r2SCAN gives Ba3Sb2P4 in P4/mmm, No. 123 a net magnetization of 0.00 μB/atom.
r2SCAN gives CdCr2S3 in Cc, No. 9 a net magnetization of 1.33 μB/atom.
PBEsol predicts that TaCr2C2P in P63/mmc, No. 194 has a net magnetization of 0.00 μB/atom.
r2SCAN gives Ra2BaIrO6 in C2/m, No. 12 a net magnetization of 0.00 μB/atom.
r2SCAN+rVV10 predicts that Zn2O(CN2) in P-4m2, No. 115 has a net magnetization of 0.00 μB/atom.
r2SCAN gives Ta2Ru3 in Pnma, No. 62 a net magnetization of 0.00 μB/atom.
r2SCAN+rVV10 gives IrPtSnSiSb in P21/c, No. 14 a net magnetization of 0.00 μB/atom.
r2SCAN+rVV10 predicts that MoGe3P5 in P-1 has a net magnetization of 0.00 μB/atom.